{"compound": "H1 Li1 Pd1", "space_group": "P4/mmm", "method": "r²SCAN", "bulk resistivity times mean free path along the axis where the product is largest [×10⁻¹⁶ Ω m²]": 14.9}
{"compound": "La5 O12 Ti2", "space_group": "C2/m", "method": "r²SCAN", "elastic modulus c11 [GPa]": 227, "elastic modulus c12 [GPa]": 106, "elastic modulus c13 [GPa]": 104, "elastic modulus c22 [GPa]": 213, "elastic modulus c23 [GPa]": 88.5, "elastic modulus c33 [GPa]": 197}